As measured, ZnTe (F-43m) has a surface energy of 0.56 J/m² ((110) face, fracture energy, fracture experiments).
Task: estimate the r2SCAN+rVV10 result for the (11-20) surface plane of wurtzite zinc telluride.
Answer: E<sub>surf</sub> 0.40 J m⁻²